DFT results

HSE06 ΔSCF on r²SCAN+rVV10 geometries predicts that an I atom (bonded to Ti; accepting 2 H bonds from O; one of 4 alike) of intact adsorbed TiI4 on hydroxylated α-Al₂O₃(0001) (15.3 bridging OH/nm²) (adsorbate coverage of 0.73 per nm²) (remark: not checked against measurements) has a core-level I 3d5/2 binding-energy shift (relative to I bonded to Ti in gaseous titanium tetraiodide) of -3.35 eV.